Simulation summary

When a sulfur-for-selenium substitution (S_{Se}) (site 3 of 3) in SbSe (space group P-3m1) (substituted fraction x = 1/24) is calculated with DFT (LDA) (remark: doubtful: it includes the strain energy of another functional's geometry), the substitution energy E_sub is -0.12 eV.
When a bismuth-for-tellurium substitution (Bi_{Te}) in Cd3SSeTe (space group Cc) (substituted fraction x = 1/6) is calculated with DFT-r2SCAN, the substitution energy E_sub is 2.20 eV.
When a cadmium-for-tin substitution (Cd_{Sn}) in A15 SnTa3 (substituted fraction x = 1/8) is calculated with MS0 (remark: doubtful: it includes the strain energy of another functional's geometry), the substitution energy E_sub is 1.63 eV.
We ran DFT (LDA) on a tin-for-aluminum substitution (Sn_{Al}) (site 1 of 3) in Al3Cu4Zn (space group Pmma) (substituted fraction x = 1/12) (remark: doubtful: it includes the strain energy of another functional's geometry) and found that its substitution energy E_sub is 1.52 eV.
When a rhodium-for-lithium substitution (Rh_{Li}) in ferroelectric LiO3Ta (space group R3c) (substituted fraction x = 1/8) is calculated with optB88-vdW (remark: doubtful: it includes the strain energy of another functional's geometry), the substitution energy E_sub is 5.65 eV.
We ran PBEsol+D3(BJ) on a gallium-for-mercury substitution (Ga_{Hg}) (next to 4 Te) in Hg2Se2Te5Zn5 (space group P1) (substituted fraction x = 1/4) (remark: doubtful: it includes the strain energy of another functional's geometry) and found that its substitution energy E_sub is 0.31 eV.
We ran DFT-r2SCAN on Bi substituting for Pt in a sheet of HfSnPtS6 (1 in 4) and found that its substitution energy E_sub is 1.33 eV.
We ran r²SCAN+rVV10 on P substituting for O in BaB2GeO6 (space group R-3) (1 in 24) and found that its substitution energy E_sub is 7.04 eV.
We ran DFT-HSE06 on an iron-for-nickel substitution (Fe_{Ni}) in NiPY (space group P6_3/mmc) (substituted fraction x = 1/12) and found that its substitution energy E_sub is 1.68 eV.
When a niobium-for-molybdenum substitution (Nb_{Mo}) in MAX-phase CGaMo2 (substituted fraction x = 1/16) is calculated with DFT-PBEsol, the substitution energy E_sub is -0.85 eV.
We ran DFT (LDA) on a cobalt-for-platinum substitution (Co_{Pt}) (site 1 of 3) in BaP3Pt2 (space group P2_1/c) (substituted fraction x = 1/8) (remark: doubtful: it includes the strain energy of another functional's geometry) and found that its substitution energy E_sub is 1.29 eV.
When a sulfur-for-iodine substitution (S_{I}) (site 1 of 2) in Ba4I2PbSe (space group P2/m) (substituted fraction x = 1/8) is calculated with DFT-r2SCAN, the substitution energy E_sub is -0.33 eV.
We ran PET-MAD-S 1.6 (machine-learned potential) on a tin-for-antimony substitution (Sn_{Sb}) in As3In4Sb (space group P1) (substituted fraction x = 1/4) and found that its substitution energy E_sub is 0.98 eV.
When a calcium-for-magnesium substitution (Ca_{Mg}) in In5MgNi (space group P4/mmm) (substituted fraction x = 1/4) is calculated with DFT-r2SCAN, the substitution energy E_sub is -1.61 eV.
When a germanium-for-indium substitution (Ge_{In}) (next to 3 As and 1 P) in As3Ga3In2P2 (space group Cm) (substituted fraction x = 1/6) is calculated with DFT-r2SCAN (remark: doubtful), the substitution energy E_sub is 1.19 eV.
When an indium-for-zinc substitution (In_{Zn}) in Cd2O6WZn (space group P2_1/c) (substituted fraction x = 1/4) is calculated with DFT-PBEsol, the substitution energy E_sub is 0.60 eV.
We ran PBEsol+D3(BJ) on Bi substituting for In in alpha′-Ag3In (space group Pm-3m) (1 in 8) (remark: doubtful: it includes the strain energy of another functional's geometry) and found that its substitution energy E_sub is 0.74 eV.
When an iridium-for-tantalum substitution (Ir_{Ta}) in alpha-CTa2 (substituted fraction x = 1/18) is calculated with MS-B86bl (remark: doubtful: it includes the strain energy of another functional's geometry), the substitution energy E_sub is 1.82 eV.
When a bismuth-for-tellurium substitution (Bi_{Te}) (site 2 of 2) in Al2CaTe4 (space group Cccm) (substituted fraction x = 1/16) is calculated with optB86b-vdW (remark: doubtful: it includes the strain energy of another functional's geometry), the substitution energy E_sub is 1.98 eV.
We ran DFT-HSE06 on a gold-for-nickel substitution (Au_{Ni}) in ClHNiO (space group Cm) (substituted fraction x = 1/9) (remark: doubtful: it includes the strain energy of another functional's geometry) and found that its substitution energy E_sub is 4.33 eV.
We ran r²SCAN+D3(BJ)-ATM on a gold-for-platinum substitution (Au_{Pt}) (site 2 of 3) in Pt3Sr (space group C2/m) (substituted fraction x = 1/27) (remark: doubtful: it includes the strain energy of another functional's geometry) and found that its substitution energy E_sub is 0.03 eV.
We ran DFT-PBEsol on a niobium-for-molybdenum substitution (Nb_{Mo}) (site 2 of 3) in C2Ga2Mo3Ti (space group P3m1) (substituted fraction x = 1/12) and found that its substitution energy E_sub is -0.83 eV.
We ran r²SCAN+rVV10 on a lead-for-antimony substitution (Pb_{Sb}) in ClSbSe (space group R-3m) (substituted fraction x = 1/8) (remark: doubtful: it includes the strain energy of another functional's geometry) and found that its substitution energy E_sub is -0.25 eV.
We ran DFT-HSE06 on a chlorine-for-nitrogen substitution (Cl_{N}) in Ba3FeN3 (space group P6_3/m) (substituted fraction x = 1/12) (remark: doubtful: it includes the strain energy of another functional's geometry) and found that its substitution energy E_sub is -1.60 eV.